Calculations on La8Sc2Sb2SeS3 [C2/m] with r2SCAN meta-GGA yield an average nearest-neighbor distance at the 6-coordinate Sc site of 3.339 Å.
With HSE06 hybrid DFT, we obtain for Sr2ScNbO6 [C2/m] an average nearest-neighbor distance at the 6-coordinate Sc site of 2.097 Å.
With r2SCAN meta-GGA, we obtain for scandia (Sc2O3) [C2/m, No. 12] an average nearest-neighbor distance at the 6-coordinate Sc site of 2.151 Å.
Calculations on Sc8SeS5Te6 [Pm, No. 6] with r2SCAN+D3(BJ) yield an average nearest-neighbor distance at the 6-coordinate Sc site of 2.746 Å.
Calculations on Sc4Se4TeS [C2/m, No. 12] with r2SCAN+rVV10 yield an average nearest-neighbor distance at the 6-coordinate Sc site of 2.753 Å.
Calculations on ScLu5N6 [C2/m, No. 12] with DFT (PBEsol) yield an average nearest-neighbor distance at the 6-coordinate Sc site of 2.302 Å.
With DFT (PBEsol), we obtain for Bi2ScS4I [C2/m, No. 12] an average nearest-neighbor distance at the 6-coordinate Sc site of 2.591 Å.
With r2SCAN meta-GGA, we obtain for scandium disilicate (Sc2Si2O7) [P21/c, No. 14] an average nearest-neighbor distance at the 6-coordinate Sc site of 2.133 Å.